sphalerite (ZnS), +4.5% shear strain between [110] and [001] by PBEsol => lowest zone-centre optic mode frequency (negative when imaginary) 274.8 cm^-1, one-third of the trace of the high-frequency dielectric tensor 6.084, n_avg (long-wavelength limit, mean over directions) 2.467; vs measured: unstrained ZnS (F-43m): refractive index 2.26 (infrared ATR crystal); unstrained ZnS (zincblende, F-43m): electronic permittivity 5.07
BaLaIr2Ge6 in Amm2 by r2SCAN => lowest zone-centre optic mode frequency (negative when imaginary) 78.41 cm^-1
Ca2FeCo3Si2P2 in C2, +1.2% biaxial strain in the (001) plane by PBEsol => lowest zone-centre optic mode frequency (negative when imaginary) 164.6 cm^-1
LaCoZn in P-6m2, on the lattice of LaIrZn by r2SCAN (remark: doubtful: the cells may be in different spin or electronic states, so their differences needn't come from the stated change) => lowest zone-centre optic mode frequency (negative when imaginary) 52.96 cm^-1
Sc2S in P-3m1, +1.2% uniaxial strain along [1-100] by r2SCAN => lowest zone-centre optic mode frequency (negative when imaginary) 177.3 cm^-1
hexagonal diamond Si in P6_3/mmc, +2% biaxial strain in the (11-20) plane, other dimensions held by PET-OMAD-S (machine-learned potential) => lowest zone-centre optic mode frequency (negative when imaginary) 100.4 cm^-1
WCo in Pmma, +1.5% biaxial strain in the (001) plane by LDA => lowest zone-centre optic mode frequency (negative when imaginary) 74.47 cm^-1
AgI in P-3m1 by PBEsol+D3(BJ) => lowest zone-centre optic mode frequency (negative when imaginary) 51.30 cm^-1